Calculated properties

* C5 Nb3 Ti2 [#71]: r2SCAN meta-GGA mass density 6.66 g/cm³, energy relative to competing phases 1 meV/atom, E_coh 7.47 eV per atom, D(E_F) 0.32 per eV per atom
* La1 Li1 Tl1 [#187]: r2SCAN meta-GGA mass density 7.17 g/cm³, energy relative to competing phases 10 meV/atom, E_coh 2.93 eV per atom, D(E_F) 0.50 per eV per atom
* La2 N3 Zr1 [#71]: r2SCAN meta-GGA mass density 7.17 g/cm³, energy relative to competing phases 68 meV/atom, E_coh 6.27 eV per atom, D(E_F) 0.26 per eV per atom
* B90 Hf44 Ti1 [#65]: r2SCAN meta-GGA mass density 11.08 g/cm³, energy relative to competing phases 2 meV/atom, E_coh 7.30 eV per atom, D(E_F) 0.08 per eV per atom
* Ba3 Bi3 Pt2 [#63]: r²SCAN+rVV10 mass density 9.54 g/cm³, energy relative to competing phases 36 meV/atom, E_coh 4.22 eV per atom, D(E_F) 0.37 per eV per atom
* Au1 Mg1 Y1 [#189]: r2SCAN meta-GGA mass density 7.61 g/cm³, energy relative to competing phases -37 meV/atom, E_coh 3.82 eV per atom, D(E_F) 0.70 per eV per atom
* B1 Co3 Sn1 [#221]: r2SCAN meta-GGA mass density 8.87 g/cm³, energy relative to competing phases 136 meV/atom, E_coh 4.71 eV per atom, D(E_F) 0.39 per eV per atom
* C2 Nb2 Zr1 [#166]: r2SCAN meta-GGA mass density 7.29 g/cm³, energy relative to competing phases 3 meV/atom, E_coh 7.51 eV per atom, D(E_F) 0.23 per eV per atom
* LiMg7 [P-6m2]: r2SCAN meta-GGA mass density 1.66 g/cm³, energy relative to competing phases 3 meV/atom, E_coh 1.71 eV per atom, D(E_F) 0.36 per eV per atom
* Cd1 Ge1 In2 N4 [#31]: r²SCAN+rVV10 mass density 6.87 g/cm³, energy relative to competing phases -3 meV/atom, E_coh 3.89 eV per atom
* Al1 Ir1 Mg2 [#216]: r2SCAN meta-GGA mass density 7.15 g/cm³, energy relative to competing phases 127 meV/atom, E_coh 3.97 eV per atom, D(E_F) 0.39 per eV per atom
* S2 Y5 [#15]: r2SCAN meta-GGA mass density 4.60 g/cm³, energy relative to competing phases 171 meV/atom, E_coh 4.92 eV per atom, D(E_F) 0.81 per eV per atom